The (100) surface of MnCoF4 (Cmmm) (10.1 Å film) was studied in r²SCANh (remark: not the ground state), where its largest local spin magnetic moment μ_spin equals 4.262 Bohr magnetons.
Within r²SCAN, EuTiO3 (I4/mcm) is found to have a largest local spin magnetic moment μ_spin of 6.412 Bohr magnetons.
Within GGA-PBEsol, Co3Cl5Br (Cm) is found to have a largest local spin magnetic moment μ_spin of 2.435 Bohr magnetons.
Within GGA-PBE, MnFeNi2 (P4/mmm) is found to have a largest local spin magnetic moment μ_spin of 3.385 Bohr magnetons.
A free-standing 2D crystal of MnBi2Se2Te2 (R-3m) (2 layers) was studied in LDA, where its largest local spin magnetic moment μ_spin equals 4.174 Bohr magnetons.
Within GGA-PBE, Sr2NiTeO6 (I4/m) (remark: not the ground state) is found to have a largest local spin magnetic moment μ_spin of 1.551 Bohr magnetons.
Within vdW-DF2, a free-standing 2D crystal of CrI3 is found to have a largest local spin magnetic moment μ_spin of 2.956 Bohr magnetons.
Within r²SCAN, H4MnO2BrCl (Cm) (remark: not the ground state) is found to have a largest local spin magnetic moment μ_spin of 4.549 Bohr magnetons and an alloy formation enthalpy from the C2/m parent compounds H4MnO2Cl2 and H4MnO2Br2 of 3.029 meV/atom.
Within LDA, a neutral tungsten-site vacancy in ordered Mo0.5W0.5S0.5Se1.5 (P3m1) (24-atom cell) is found to have a largest local spin magnetic moment μ_spin of 0.001 Bohr magnetons.
A neutral zinc-site vacancy (site 3 of 6) in Zn6SSe5 (P3m1) (48-atom cell) was studied in LDA, where its largest local spin magnetic moment μ_spin equals 0.003 Bohr magnetons.
A free-standing 2D crystal of NiClI (R3m) (1 layer) was studied in LDA+U, where its largest local spin magnetic moment μ_spin equals 1.466 Bohr magnetons.
Within GGA-PBEsol, tungsten on the tantalum site in BTaO4 (I41/amd) (1 in 6) (remark: doubtful) is found to have a largest local spin magnetic moment μ_spin of 0.690 Bohr magnetons.
Cs2MnH5F (I4mm) was studied in r²SCAN, where its largest local spin magnetic moment μ_spin equals 2.988 Bohr magnetons.
Germanium on the phosphorus site in BaPS3 (P21/c) (12.5% Ge) was studied in GGA-PBEsol, where its largest local spin magnetic moment μ_spin equals 0.071 Bohr magnetons.
Within GGA-PBE, neutral lithium in an interstitial position in ordered Hf0.75Zr0.25O2 (I-42m) (24-atom cell) (remark: doubtful) is found to have a largest local spin magnetic moment μ_spin of 0.612 Bohr magnetons.
BaMgMnO3 (C2) was studied in r²SCAN, where its largest local spin magnetic moment μ_spin equals 4.362 Bohr magnetons.